{"formula": "VS2O8", "sg": "R3", "case": "neutral Vac(O) (site 3 of 8), 33-atom cell", "xc": "DFT (PBE)", "net spin moment of the cell [μB]": 3, "largest spin moment on one atom [μB]": 0.772}
{"formula": "orthorhombic BaCl2", "sg": "Pnma", "case": "(001) surface, 18.7 Å film", "xc": "PET-OMat-S (machine-learned potential)", "surface energy [J/m2]": 0.21}